Calculated properties

compound  symmetry  system  theory  remark  result
CsPb  #142  neutral Pb vacancy (V_Pb), Pb-rich  r²SCAN  -  unrelaxed formation energy E_f 1.63 eV; total magnetic moment change ΔM 2 μB
sigma-Ta2Al  P42/mnm  neutral Ta vacancy, site 8j at 0.18 0.18 0.25, Ta-rich  r²SCAN  -  unrelaxed formation energy E_f 3.35 eV; total magnetic moment change ΔM 0.0 μB
SrAl4  #139  neutral Sr vacancy (V_Sr), Sr-rich  r²SCAN  -  unrelaxed formation energy E_f 2.86 eV
ordered Mg0.25Cd0.75Se  #215  neutral Se vacancy (V_Se), Se-rich  r²SCAN+rVV10  -  unrelaxed formation energy E_f 4.06 eV; total magnetic moment change ΔM 0.0 μB
Fe5SiB2  #140  neutral Fe vacancy (V_Fe), site 16l at 0.17 0.67 0.14, Fe-rich  r²SCAN  -  unrelaxed formation energy E_f 1.99 eV; total magnetic moment change ΔM -3.2 μB
orthorhombic Sr2ScGaO5  -  neutral O vacancy (V_O), site 8c at 0.14 0.07 0.47, O-rich  r²SCAN  -  unrelaxed formation energy E_f 5.30 eV; total magnetic moment change ΔM 0.0 μB
ZrNiGa  #189  neutral Ni vacancy (V_Ni), site 1a at 0 0 0, Ni-rich  r²SCAN  -  unrelaxed formation energy E_f 1.84 eV; total magnetic moment change ΔM 0.0 μB
YMo6Te8  R-3  neutral Te vacancy, site 6c at 0 0 0.24, Te-rich  r²SCAN+rVV10  -  unrelaxed formation energy E_f 2.75 eV; total magnetic moment change ΔM 0.0 μB
CoNiSi4  #123  neutral Si vacancy (V_Si), Si-rich  r²SCAN  -  unrelaxed formation energy E_f 2.32 eV; total magnetic moment change ΔM 0.0 μB
Cu2BeSiS4  #121  neutral Si vacancy (V_Si), Si-rich  r²SCAN  -  unrelaxed formation energy E_f 4.52 eV
BaIn(BO3)F2  #176  neutral Ba vacancy (V_Ba), Ba-rich  r²SCAN  -  unrelaxed formation energy E_f 13.24 eV; total magnetic moment change ΔM 2 μB
Ni31Si12  P321  neutral Ni vacancy, site 2c at 0 0 0.4, Ni-rich  r²SCAN  -  unrelaxed formation energy E_f 1.04 eV; total magnetic moment change ΔM 0.0 μB
Ta5Ge3  #140  neutral Ta vacancy (V_Ta), site 4b at 0 0.5 0.25, Ta-rich  r²SCAN  -  unrelaxed formation energy E_f 2.74 eV; total magnetic moment change ΔM 0.0 μB
SrBiCuSe3  #11  neutral Sr vacancy (V_Sr), Sr-rich  r²SCAN+rVV10  -  unrelaxed formation energy E_f 4.43 eV; total magnetic moment change ΔM 0.0 μB
α-As2Se3  -  neutral Se vacancy (V_Se), site 4e at 0.13 0.62 0.6, Se-rich  r²SCAN+rVV10  -  unrelaxed formation energy E_f 1.81 eV; total magnetic moment change ΔM 0.0 μB
GaAl3N4  Pm  neutral Al vacancy, site 1b at 0.5 0.5 0.83, Al-rich  r²SCAN  -  unrelaxed formation energy E_f 10.21 eV; total magnetic moment change ΔM 3 μB
Ac4PtSe3  Cmmm  neutral Ac vacancy, site 4i at 0 0.25 0, Ac-rich  r²SCAN+rVV10  -  unrelaxed formation energy E_f 2.80 eV; total magnetic moment change ΔM 0.0 μB
bulk Janus 3R-MoSeS  -  neutral Se vacancy (V_Se), Se-rich  r²SCAN+rVV10  -  unrelaxed formation energy E_f 3.04 eV; total magnetic moment change ΔM 0.0 μB
MgCN2  #166  neutral C vacancy (V_C), C-rich  r²SCAN  -  unrelaxed formation energy E_f 8.97 eV; total magnetic moment change ΔM 2 μB
Cs2HgF4  I4/mmm  neutral F vacancy, site 4e at 0 0 0.15, F-rich  r²SCAN  -  unrelaxed formation energy E_f 4.38 eV; total magnetic moment change ΔM 1 μB
Lu6IrO12  #148  neutral Lu vacancy (V_Lu), Lu-rich  r²SCAN  -  unrelaxed formation energy E_f 14.69 eV; total magnetic moment change ΔM 1 μB
KNbS4  #15  neutral S vacancy (V_S), site 8f at 0.1 0.26 0.65, S-rich  r²SCAN+rVV10  -  unrelaxed formation energy E_f 1.10 eV; total magnetic moment change ΔM 0.0 μB
Ca5Au2  #15  neutral Ca vacancy (V_Ca), site 8f at 0.22 0.08 0.32, Ca-rich  r²SCAN  -  unrelaxed formation energy E_f 1.69 eV
La3In5  #63  neutral In vacancy (V_In), site 4c at 0 0.52 0.25, In-rich  r²SCAN  -  unrelaxed formation energy E_f 1.40 eV
Zr4Al3C6  #194  neutral Zr vacancy (V_Zr), site 4e at 0 0 0.12, Zr-rich  r²SCAN  -  unrelaxed formation energy E_f 8.52 eV; total magnetic moment change ΔM 0.0 μB
Sr2Bi2O5  #62  neutral O vacancy (V_O), site 4c at 0.26 0.25 0.63, O-rich  r²SCAN  -  unrelaxed formation energy E_f 3.44 eV; total magnetic moment change ΔM 0.0 μB
Sc7Si2Te2  Imm2  neutral Te vacancy, site 2b at 0 0.5 0.76, Te-rich  r²SCAN  -  unrelaxed formation energy E_f 4.16 eV; total magnetic moment change ΔM 0.6 μB
Nb3B4  #71  neutral B vacancy (V_B), site 4i at 0 0 0.44, B-rich  r²SCAN  -  unrelaxed formation energy E_f 1.54 eV; total magnetic moment change ΔM 0.0 μB
TiAu4  #87  neutral Au vacancy (V_Au), Au-rich  r²SCAN  -  unrelaxed formation energy E_f 0.98 eV; total magnetic moment change ΔM 0.2 μB
Sc2Ni2In  #127  neutral In vacancy (V_In), In-rich  r²SCAN  ends as Ni on In's site beside a vacancy of Ni  unrelaxed formation energy E_f 2.70 eV; total magnetic moment change ΔM 0.0 μB
CaZn2As2  #164  neutral Zn vacancy (V_Zn), Zn-rich  r²SCAN  -  unrelaxed formation energy E_f 1.84 eV; total magnetic moment change ΔM 0.0 μB
ScNiP  #62  neutral Ni vacancy (V_Ni), Ni-rich  r²SCAN  -  unrelaxed formation energy E_f 1.19 eV; total magnetic moment change ΔM 0.0 μB